Calculated properties

| formula | system | functional | remark | result |
|---|---|---|---|---|
| OH-terminated α-cristobalite SiO₂(101), 4.9 single SiOH/nm² | reaction O-Si(nPr)Cl2* + H2O → O-Si(nPr)Cl(OH)* + HCl (co-reactant's ligand exchange; following O-H* + Si(nPr)Cl3 → O-Si(nPr)Cl2* + HCl; the grafted Si is bonded to one O of the surface), 1.63 nm² supercell | ωB97M-V//r²SCAN+rVV10 with a CCSD(T) cluster correction | not checked against measurements | energy of adsorption before reaction, with negative values for bound states -0.53 eV; ΔE_rxn from the separated reactants to the separated products -0.31 eV; reaction energy excluding product desorption (separated reactants to adsorbed products) -0.67 eV; energy needed to release the adsorbed product into the gas phase 0.36 eV |
| hydrogen-terminated Si(001)-2×1 surface | reaction Si3H8(g) + H* → SiH3* + Si2H6(g) (exchange with a surface group; the molecule's Si atom gives one of its own H atoms to the leaving group, and takes the surface's) at a surface Si atom, 2.36 nm² supercell | RPBE//r²SCAN+rVV10 | not checked against measurements | energy of adsorption before reaction, with negative values for bound states 0.44 eV; ΔE_rxn from the separated reactants to the separated products -0.07 eV; reaction energy excluding product desorption (separated reactants to adsorbed products) 0.19 eV; energy needed to release the adsorbed product into the gas phase -0.25 eV |
| H/Si₀.₅Ge₀.₅(100)-(2×1) at a coverage of one H on each dimer atom | etch step (*Si)Ge(OH)3 + H2O(g) → *SiH + Ge(OH)4(g) (H2O breaking the last Ge-Si back bond; once the site has reacted with 2 H2O), Ge site with initial Ge-O bond lengths of 1.78, 1.79 and 1.80 Å and Ge-Si of 2.39 Å, cleavage of the 2.39 Å bond, 1.22 nm² surface cell | RPBE//r²SCAN+rVV10 | not checked against measurements; one random arrangement of the alloy | energy change on adsorption of the intact reactant (negative if bound) -0.16 eV |
| amorphous Si3N4 with 4.3 F and 4.3 NH per nm² | etch step (*N)2SiF2 + CH3F(g) → (*N)SiF3 + *N(CH3) (CH3F breaking the Si-N back bond; once the site has reacted with 1 HF), at the Si that starts bonded to F at 1.58, F at 1.58, N at 1.72 and N at 1.74 Å, whose 1.72 Å bond breaks, 1.16 nm² cell | rev-vdW-DF2//r²SCAN+rVV10 | not checked against measurements; one patch of a glass that a learned potential made; one site of one small amorphous model; the surface is metastable, as it has a lower form | energy change on adsorption of the intact reactant (negative if bound) -0.36 eV; energy of reaction from isolated reactants to product at the most favorable site sampled -1.19 eV |
| uncovered (110) surface of SnO₂ in the rutile structure | ligand transfer O* + SO2Cl2 → O-SO2Cl* + Cl*, which hands Cl to a top Sn atom (originally bonded to 5 O), 1.29 nm² supercell | HSE06-D3(BJ)//r²SCAN+rVV10 | not checked against measurements; sensitive to the slab's thickness | energy of adsorption before the reaction step (negative if bound) -1.27 eV; reaction energy relative to the separated reactants -2.68 eV; energy of reaction at the most stable site found, referenced to the separated reactants -3.23 eV |
| Si(001)-(2×1):H with a single C atom directly beneath the reaction site | reaction SiH4(g) + H* → SiH3* + H2(g) (exchange with a surface group; the molecule's Si atom gives one of its own H atoms to the leaving group, and takes the surface's) at a surface Si atom, 2.36 nm² supercell | rev-vdW-DF2//r²SCAN+rVV10 | not checked against measurements | energy of adsorption before reaction, with negative values for bound states -0.21 eV; ΔE_rxn from the separated reactants to the separated products -0.16 eV; reaction energy excluding product desorption (separated reactants to adsorbed products) -0.20 eV; energy needed to release the adsorbed product into the gas phase 0.05 eV |
| non-crystalline HfO₂ with 6.7 surface OH per nm² | reaction O-H* + ZrCl4 → O-ZrCl3* + HCl (first ligand exchange), 1.19 nm² supercell | ωB97M-V//r²SCAN+rVV10 | not checked against measurements; one patch of a glass that a learned potential made | energy of adsorption before reaction, with negative values for bound states -2.93 eV; ΔE_rxn from the separated reactants to the separated products -1.59 eV; reaction energy from separated reactants to separated products, best site found -1.67 eV; reaction energy excluding product desorption (separated reactants to adsorbed products) -1.50 eV; energy needed to release the adsorbed product into the gas phase -0.08 eV |
| Cl-covered Ge(110) | reaction SiH2(g) + Cl* → SiH2Cl* (insertion in a surface bond) at a surface Ge atom, 1.36 nm² cell | HSE06-D3(BJ)//r²SCAN+rVV10 | not checked against measurements; a structure isn't fully relaxed; includes the strain of a crowded layer | energy of adsorption before reaction, with negative values for bound states -0.51 eV; reaction energy from separated reactants to product -3.39 eV |